Relaxed structures from a DFT study of W on In's site next to a vacancy of Zn in InGaZnO4 (P2/m)

They can include metastable forms and reference structures, such as a clean host or a free molecule. Learned potentials proposed many of the starting structures, and made any amorphous part.

A periodic cell (Ga24In23O96WZn23, net moment 1 μB), relaxed in HSE06:
167
Lattice="-6.6269 -7.6318 8.5523 -6.6422 7.5823 -8.6074 -3.3892 -9.5682 -8.6349" pbc="T T T"
O -9.895 -1.999 -15.04
Ga -8.362 -2.955 -14.529
O -13.369 -5.795 -12.827
O -6.701 -5.772 -12.811
O -9.999 -0.108 -12.816
O -9.986 -5.762 -12.738
O -11.627 -2.884 -12.691
O -8.356 -2.875 -12.684
O -8.322 2.802 -12.678
In -11.656 -4.831 -11.755
In -8.349 -4.85 -11.692
In -8.336 0.89 -11.689
In -10.023 -1.96 -11.581
In -6.675 -1.948 -11.573
O -11.684 -6.741 -10.727
O -6.708 -3.894 -10.654
O -8.355 -6.734 -10.563
O -10.01 -3.895 -10.56
O -8.362 -0.989 -10.633
Ga -14.995 -6.78 -8.666
Zn -11.652 -6.709 -8.746
Zn -5.043 -6.721 -8.702
Zn -6.692 -3.871 -8.672
Ga -13.299 -9.589 -8.606
Ga -8.373 -6.732 -8.623
Ga -10.024 -3.867 -8.621
Zn -8.365 -1.007 -8.646
Ga -5.033 -0.989 -8.566
Ga -6.69 1.873 -8.592
Ga -8.329 4.672 -8.611
O -10.073 -2 -8.454
O -13.351 -7.709 -8.442
O -6.762 -7.709 -8.418
O -8.425 -4.848 -8.391
O -9.973 -7.649 -8.317
O -11.609 -4.793 -8.282
O -4.981 -4.791 -8.289
O -6.646 -1.921 -8.284
O -6.822 3.679 -8.341
O -8.301 0.92 -8.243
O -13.487 -9.68 -6.605
O -6.745 -9.598 -6.457
O -15.018 -6.787 -6.501
O -8.392 -6.739 -6.453
O -11.69 -1.048 -6.459
O -9.957 -9.537 -6.351
O -3.398 -3.883 -6.447
O -10.048 -3.842 -6.389
O -5.057 -1.018 -6.447
O -6.691 1.813 -6.397
O -8.378 4.702 -6.378
O -11.601 -6.689 -6.331
O -4.955 -6.694 -6.335
O -13.25 -3.834 -6.333
O -6.611 -3.831 -6.345
O -8.302 -0.996 -6.269
Ga -8.346 -10.518 -6.154
Ga -6.656 -1.947 -6.152
Ga -8.3 0.917 -6.151
O -9.955 1.863 -6.236
Zn -6.603 3.801 -6.205
O -4.909 4.833 -6.235
Zn -11.675 -10.534 -6.099
Zn -5.049 -10.533 -6.065
Zn -13.314 -7.697 -6.105
Ga -9.989 -7.659 -6.15
Zn -6.687 -7.665 -6.071
Ga -3.342 -7.664 -6.146
Ga -11.636 -4.802 -6.136
Zn -8.343 -4.799 -6.069
Ga -4.998 -4.806 -6.146
Zn -3.347 -1.94 -6.065
Zn -4.984 0.927 -6.042
Zn -10.032 -1.933 -5.91
O -8.353 -10.525 -4.209
O -10 -7.666 -4.204
O -11.65 -4.806 -4.183
O -5.014 -4.809 -4.2
O -6.637 -1.96 -4.206
O -13.264 -1.944 -4.154
O -8.282 0.918 -4.204
O -9.966 -13.399 -4.103
O -11.669 -10.496 -4.11
O -13.287 -7.706 -4.122
O -6.667 -7.644 -4.084
O -8.315 -4.772 -4.078
O -3.339 -1.936 -4.079
O -4.947 0.923 -4.051
O -10.098 -1.817 -3.891
O -11.574 0.663 -3.874
In -11.677 -12.452 -3.162
In -8.35 -12.429 -3.079
In -10.003 -9.574 -3.1
In -6.687 -9.563 -3.083
In -11.654 -6.718 -3.093
In -8.338 -6.705 -3.082
In -5.017 -6.709 -3.088
In -13.318 -3.858 -3.101
In -9.976 -3.85 -3.055
In -6.654 -3.855 -3.07
In -3.353 -3.847 -3.07
In -8.242 -0.99 -3.143
In -9.916 1.895 -3.144
In -6.618 1.894 -3.106
In -3.311 1.896 -3.078
In -4.972 -0.979 -3.047
W -11.521 -0.938 -2.512
O -11.667 -2.779 -2.214
O -11.68 -14.374 -2.129
O -6.686 -11.491 -2.101
O -8.362 -8.625 -2.085
O -10.007 -5.763 -2.084
O -3.374 -5.769 -2.078
O -5.017 -2.903 -2.06
O -6.65 -0.03 -2.08
O -8.338 -14.378 -2.003
O -10.014 -11.486 -1.992
O -11.642 -8.62 -1.962
O -13.311 -5.773 -2
O -6.668 -5.751 -1.961
O -8.294 -2.874 -1.972
O -9.835 -0.005 -2.008
O -5.038 -8.591 -1.946
O -1.709 -2.876 -1.947
O -3.295 -0.02 -1.942
O -11.533 -0.724 -0.532
Zn -6.674 -11.462 -0.108
Zn -8.325 -8.61 -0.095
Zn -3.357 -5.753 -0.091
Zn -9.996 -5.713 -0.091
Zn -4.992 -2.885 -0.067
Zn -6.625 -0.013 -0.097
Ga -10.011 -11.495 -0.047
Ga -5.042 -8.608 0.017
Ga -6.665 -5.76 -0.018
Ga -8.319 -2.908 -0.023
Ga -3.335 -0.025 -0.001
Zn -0.049 -0.036 0.035
O -8.392 -12.476 0.136
O -9.962 -15.276 0.249
O -10.046 -9.611 0.169
O -11.704 -6.744 0.153
O -5.066 -6.729 0.187
O -6.696 -3.886 0.207
O -8.328 -1.012 0.199
O -1.742 -1.018 0.221
O -6.632 -9.539 0.286
O -8.257 -6.674 0.32
O -3.303 -3.827 0.339
O -4.933 -0.939 0.304
O -9.821 -3.855 0.354
O -6.651 -5.793 2.234
O -8.304 -2.878 2.214
O -8.247 -8.578 2.278
O -9.899 -5.728 2.289
Ga -9.941 -3.806 2.326
O -4.923 -2.824 2.272
Ga -8.286 -6.684 2.44
Zn -8.319 -12.425 2.498
Ga -6.639 -9.54 2.53
Zn -6.63 -3.833 2.531
Ga -3.319 -3.816 2.456
Zn -4.99 -6.743 2.665
O -8.28 -6.705 4.401
In -8.312 -8.623 5.445
In -6.636 -5.739 5.499
O -6.643 -7.702 6.491

A periodic cell (Ga24In23O96WZn23, charge +1), relaxed in HSE06:
167
Lattice="-6.6269 -7.6318 8.5523 -6.6422 7.5823 -8.6074 -3.3892 -9.5682 -8.6349" pbc="T T T"
O -9.945 -1.883 -14.863
O -13.343 -5.804 -12.829
O -6.666 -5.79 -12.759
O -8.345 -2.919 -12.801
O -9.986 -5.795 -12.677
O -11.638 -2.913 -12.732
O -10.003 -0.024 -12.666
O -8.305 2.782 -12.651
In -11.66 -4.823 -11.734
In -8.351 -4.818 -11.702
In -9.999 -2.002 -11.681
In -6.702 -1.962 -11.695
In -8.323 0.904 -11.551
O -11.708 -6.751 -10.72
O -6.69 -3.897 -10.678
O -8.327 -6.742 -10.582
O -10.009 -3.885 -10.555
O -8.36 -1.045 -10.639
Zn -11.674 -6.723 -8.733
Zn -6.69 -3.871 -8.696
Zn -8.34 -1.02 -8.658
Ga -14.963 -6.744 -8.571
Ga -8.373 -6.74 -8.637
Ga -10.027 -3.882 -8.614
Ga -5.024 -1.014 -8.592
Ga -6.675 1.864 -8.55
O -13.388 -7.724 -8.471
Zn -5.083 -6.753 -8.537
O -6.768 -7.729 -8.439
O -8.411 -4.857 -8.421
O -10.082 -1.995 -8.378
O -6.722 3.742 -8.392
O -9.978 -7.647 -8.339
O -11.636 -4.79 -8.311
O -4.979 -4.802 -8.316
O -6.624 -1.941 -8.289
O -8.294 0.934 -8.272
O -15.139 -6.825 -6.593
O -8.39 -6.751 -6.469
O -10.042 -3.896 -6.453
O -3.39 -3.894 -6.451
O -13.349 -9.581 -6.438
O -6.772 -9.59 -6.416
O -9.964 -9.535 -6.377
O -11.617 -6.684 -6.356
O -4.898 -6.729 -6.419
O -11.695 -0.991 -6.359
O -5.039 -1.039 -6.448
O -6.7 1.834 -6.439
O -8.34 4.666 -6.388
Ga -14.979 -10.525 -6.301
O -13.26 -3.823 -6.306
O -6.596 -3.848 -6.339
O -8.252 -0.982 -6.348
Ga -8.358 -10.523 -6.187
Zn -4.998 -10.496 -6.226
Ga -9.999 -7.66 -6.164
Ga -8.3 0.903 -6.154
O -9.949 1.856 -6.247
O -4.91 4.752 -6.242
Zn -11.674 -10.533 -6.112
Zn -13.324 -7.68 -6.076
Zn -6.702 -7.682 -6.05
Ga -11.646 -4.803 -6.147
Zn -8.333 -4.816 -6.077
Ga -4.985 -4.809 -6.128
Zn -9.984 -1.954 -6.082
Ga -6.641 -1.959 -6.147
Zn -3.336 -1.946 -6.059
Zn -4.987 0.907 -6.073
Zn -6.629 3.78 -6.032
Ga -3.367 -7.689 -5.897
O -8.382 -10.521 -4.227
O -10.003 -7.666 -4.218
O -11.655 -4.809 -4.199
O -5.001 -4.84 -4.198
O -6.662 -1.962 -4.2
O -8.291 0.885 -4.206
O -11.619 -10.525 -4.109
O -13.322 -7.642 -4.096
O -6.63 -7.615 -4.078
O -8.311 -4.795 -4.09
O -13.288 -1.914 -4.139
O -9.954 -1.925 -4.088
O -3.332 -1.933 -4.07
O -4.992 0.905 -4.081
O -9.985 -13.673 -3.91
In -11.671 -12.428 -3.16
In -8.323 -12.4 -3.189
In -9.896 1.852 -3.164
In -10 -9.566 -3.089
In -6.665 -9.564 -3.148
In -11.651 -6.721 -3.098
In -8.335 -6.711 -3.091
In -13.298 -3.868 -3.066
In -9.983 -3.859 -3.091
In -6.666 -3.861 -3.087
In -3.344 -3.845 -3.068
In -11.604 -1.009 -3.078
In -8.299 -1.009 -3.071
In -5.01 -1.002 -3.068
In -1.714 -0.974 -3.051
In -3.352 1.852 -3.129
In -5.03 -6.693 -2.961
In -6.628 1.872 -3.042
O -11.643 -14.474 -2.163
O -8.301 -14.379 -2.083
O -6.709 -11.481 -2.121
O -8.337 -8.638 -2.106
O -10.007 -5.773 -2.089
O -11.647 -2.901 -2.08
O -5.024 -2.918 -2.073
O -6.67 -0.051 -2.06
O -9.991 -11.546 -2.024
O -11.654 -8.631 -1.985
O -3.371 -5.721 -2.013
O -8.321 -2.904 -1.962
O -9.974 -0.025 -1.992
O -3.339 -0.021 -1.963
O -5.025 -8.632 -1.945
O -13.284 -5.77 -1.946
O -6.69 -5.74 -1.938
O -1.688 -2.864 -1.937
O -9.94 -15.017 -0.554
Ga -9.999 -11.519 -0.065
Zn -6.667 -11.433 -0.141
Zn -8.324 -8.605 -0.122
Zn -9.965 -5.765 -0.109
Zn -11.639 -2.869 -0.082
Zn -5.005 -2.898 -0.089
Zn -6.647 -0.029 -0.065
Ga -5.036 -8.6 -0.014
Ga -6.694 -5.756 0.018
Zn -3.371 -5.739 -0.031
Ga -8.32 -2.906 -0.024
Ga -1.694 -2.857 0.029
Ga -9.984 -0.057 -0.023
Ga -3.329 -0.056 -0.002
O -8.359 -12.456 0.136
O -10.028 -9.634 0.137
O -11.68 -6.757 0.189
O -5.081 -6.734 0.17
O -6.719 -3.872 0.199
O -8.359 -1.032 0.193
O -6.626 -9.516 0.346
O -8.283 -6.691 0.307
O -9.9 -3.839 0.342
O -4.949 -0.968 0.329
O -1.821 -1.047 0.263
O -3.308 -3.811 0.373
O -11.481 -1.01 0.357
O -6.687 -5.766 2.146
O -8.253 -8.546 2.345
O -8.301 -2.925 2.252
O -9.869 -5.733 2.36
O -4.96 -2.858 2.377
Zn -8.319 -12.423 2.531
Ga -6.642 -9.522 2.484
Ga -9.924 -3.834 2.45
Ga -3.309 -3.811 2.457
Ga -8.257 -6.675 2.554
Zn -6.637 -3.876 2.63
Zn -5.035 -6.66 2.672
O -8.152 -6.623 4.53
O -5.174 -6.532 4.719
W -6.577 -5.693 6.092
O -6.689 -7.441 6.492

A periodic cell (Ga24In23O96WZn23, net moment 1 μB), relaxed in HSE06:
167
Lattice="-6.6269 -7.6318 8.5523 -6.6422 7.5823 -8.6074 -3.3892 -9.5682 -8.6349" pbc="T T T"
O -9.946 -1.881 -14.867
O -13.32 -5.796 -12.836
O -6.691 -5.786 -12.783
O -8.35 -2.918 -12.808
O -9.985 -5.791 -12.684
O -11.635 -2.908 -12.736
O -10.004 -0.021 -12.681
O -8.309 2.78 -12.671
In -11.656 -4.82 -11.738
In -8.349 -4.817 -11.71
In -9.998 -1.996 -11.689
In -6.699 -1.965 -11.712
In -8.324 0.907 -11.571
O -11.688 -6.744 -10.713
O -6.702 -3.888 -10.678
O -8.357 -1.04 -10.651
O -8.333 -6.734 -10.574
O -10.004 -3.879 -10.56
Zn -11.663 -6.727 -8.729
Zn -6.691 -3.867 -8.699
Zn -8.341 -1.016 -8.669
Zn -5.087 -6.75 -8.597
Ga -14.948 -6.735 -8.603
Ga -8.373 -6.739 -8.633
Ga -10.021 -3.878 -8.62
Ga -5.032 -1.009 -8.597
Ga -6.681 1.866 -8.563
O -13.366 -7.726 -8.434
O -6.78 -7.732 -8.412
O -8.41 -4.855 -8.415
O -10.074 -1.993 -8.389
O -6.726 3.742 -8.397
O -9.971 -7.653 -8.328
O -11.621 -4.794 -8.314
O -4.984 -4.79 -8.3
O -6.63 -1.937 -8.287
O -8.295 0.933 -8.282
O -15.136 -6.826 -6.602
O -8.394 -6.744 -6.454
O -13.342 -9.591 -6.418
O -6.773 -9.594 -6.403
O -9.96 -9.538 -6.36
O -4.901 -6.727 -6.43
O -10.04 -3.884 -6.45
O -3.397 -3.883 -6.444
O -11.697 -0.988 -6.386
O -5.046 -1.029 -6.444
O -6.706 1.836 -6.444
O -8.339 4.667 -6.395
Ga -14.979 -10.52 -6.306
O -11.605 -6.683 -6.348
O -13.25 -3.834 -6.329
O -6.604 -3.84 -6.333
O -8.259 -0.976 -6.343
O -9.95 1.858 -6.267
O -4.921 4.759 -6.26
Ga -8.357 -10.53 -6.176
Zn -4.998 -10.495 -6.23
Ga -9.994 -7.664 -6.152
Zn -11.667 -10.547 -6.101
Zn -13.324 -7.68 -6.096
Zn -6.697 -7.679 -6.062
Ga -11.637 -4.804 -6.147
Zn -8.336 -4.81 -6.069
Ga -4.99 -4.809 -6.144
Ga -6.646 -1.952 -6.143
Zn -9.991 -1.945 -6.066
Zn -3.34 -1.938 -6.052
Ga -8.305 0.908 -6.149
Zn -4.995 0.915 -6.062
Zn -6.632 3.782 -6.039
Ga -3.368 -7.683 -5.918
O -8.376 -10.523 -4.217
O -10.001 -7.671 -4.206
O -11.649 -4.811 -4.201
O -5.005 -4.836 -4.206
O -13.299 -1.952 -4.18
O -6.663 -1.954 -4.197
O -8.286 0.894 -4.204
O -11.614 -10.545 -4.1
O -13.318 -7.641 -4.108
O -6.633 -7.612 -4.081
O -8.316 -4.79 -4.082
O -9.964 -1.918 -4.075
O -3.327 -1.925 -4.068
O -4.988 0.919 -4.076
O -9.97 -13.633 -3.899
In -8.311 -12.401 -3.168
In -11.674 -12.453 -3.133
In -9.999 -9.575 -3.076
In -6.662 -9.559 -3.145
In -11.651 -6.72 -3.097
In -8.336 -6.709 -3.081
In -13.302 -3.863 -3.09
In -9.986 -3.851 -3.079
In -6.665 -3.855 -3.086
In -3.342 -3.838 -3.079
In -11.625 -0.996 -3.052
In -8.302 -1 -3.067
In -5.002 -0.992 -3.067
In -9.89 1.864 -3.14
In -3.333 1.863 -3.104
In -5.029 -6.688 -2.97
In -1.697 -0.954 -3.043
In -6.621 1.875 -3.044
O -11.681 -14.415 -2.141
O -6.691 -11.469 -2.117
O -8.335 -8.636 -2.099
O -10.01 -5.771 -2.082
O -11.656 -2.909 -2.081
O -5.022 -2.915 -2.075
O -6.665 -0.048 -2.058
O -8.231 -14.301 -2.033
O -9.986 -11.523 -2
O -11.662 -8.631 -1.99
O -13.291 -5.766 -1.959
O -3.368 -5.717 -2.023
O -8.316 -2.897 -1.958
O -9.942 -0.02 -1.97
O -5.017 -8.623 -1.95
O -6.687 -5.736 -1.943
O -1.69 -2.869 -1.942
O -3.357 -0.022 -1.944
O -9.929 -15.02 -0.558
Ga -10.001 -11.508 -0.056
Zn -6.659 -11.437 -0.136
Zn -8.322 -8.607 -0.106
Zn -9.973 -5.756 -0.092
Zn -11.645 -2.859 -0.088
Zn -5.005 -2.898 -0.088
Zn -6.641 -0.031 -0.064
Ga -5.031 -8.595 -0.011
Ga -6.691 -5.754 0.02
Zn -3.371 -5.735 -0.036
Ga -8.313 -2.905 -0.015
Ga -1.697 -2.855 0.018
Ga -9.967 -0.054 -0.02
Ga -3.335 -0.056 0
O -10.041 -9.621 0.139
O -8.357 -12.437 0.168
O -11.694 -6.757 0.171
O -5.079 -6.728 0.156
O -6.714 -3.874 0.19
O -8.344 -1.032 0.21
O -6.615 -9.521 0.328
O -8.281 -6.684 0.288
O -9.906 -3.82 0.323
O -4.952 -0.972 0.342
O -1.828 -1.048 0.269
O -3.307 -3.808 0.367
O -11.469 -1.001 0.357
O -6.696 -5.775 2.151
O -8.299 -2.938 2.236
O -8.256 -8.562 2.278
O -9.895 -5.724 2.281
Ga -9.935 -3.83 2.443
O -4.961 -2.864 2.373
Zn -8.32 -12.425 2.505
Ga -6.642 -9.53 2.475
Ga -8.287 -6.686 2.534
Ga -3.307 -3.81 2.459
Zn -5.037 -6.661 2.7
Zn -6.638 -3.888 2.667
O -8.269 -6.67 4.458
O -5.104 -6.545 4.719
W -6.528 -5.666 6.097
O -6.673 -7.507 6.397
